DFT results

calcium wolframate (100) surface (No. 141), 3.7 Å film by PBEsol => surface energy σ 0.41 J/m^2
NiAuSn6 (10-10) surface (No. 148), 9.2 Å film by TM (remark: doubtful: it includes the strain energy of another functional's geometry) => surface energy σ 0.60 J/m^2
SrIn8 (I4/mmm), (100) surface, 4.9 Å film by HSE06 (remark: doubtful: it includes the strain energy of another functional's geometry) => surface energy σ 0.51 J/m^2
MoRh (110) surface (No. 123), 11.5 Å film by HSE06 (remark: doubtful: it includes the strain energy of another functional's geometry) => surface energy σ 3.13 J/m^2
Sc3MoN4 (010) surface (No. 13), 12.4 Å film by r2SCAN+SOC (remark: doubtful: it includes the strain energy of another functional's geometry) => surface energy σ 2.63 J/m^2
Cs2TeI4 (101) surface (No. 139), 19.3 Å film by r2SCAN+D3(BJ)-ATM => surface energy σ 0.11 J/m^2
NiWP2 (P63/mmc), (10-10) surface, 8.6 Å film by PET-OMat-S (machine-learned potential) => surface energy σ 1.50 J/m^2
Sc3RuAl3Sn2 (10-10) surface (No. 189), 12.0 Å film by HSE06 (remark: doubtful: it includes the strain energy of another functional's geometry) => surface energy σ 1.19 J/m^2
LaCO (C2/m), (010) surface, 5.9 Å film by r2SCAN => surface energy σ 0.92 J/m^2
molybdenum monoarsenide (11-20) surface (No. 187), 10.0 Å film by LDA (remark: doubtful: it includes the strain energy of another functional's geometry) => surface energy σ 2.23 J/m^2
MgCdHg2Te4 (11-20) surface (No. 160), 11.5 Å film by r2SCAN+SOC (remark: doubtful: it includes the strain energy of another functional's geometry) => surface energy σ 0.24 J/m^2
TiVO4 (010) surface (No. 11), 9.2 Å film by HSE06 => surface energy σ 0.60 J/m^2
V2NiSi2 (001) surface (No. 12), 15.2 Å film by PBEsol => surface energy σ 2.74 J/m^2
Zr3O2 (10-11) surface (No. 167), 13.8 Å film by r2SCAN+D3(BJ) => surface energy σ 2.13 J/m^2
La2SbTe3 (100) surface (No. 129), 11.1 Å film by PBEsol => surface energy σ 0.82 J/m^2
CuGe2P3 (Cc), (010) surface, 5.7 Å film by r2SCAN+D3(BJ)-ATM => surface energy σ 1.08 J/m^2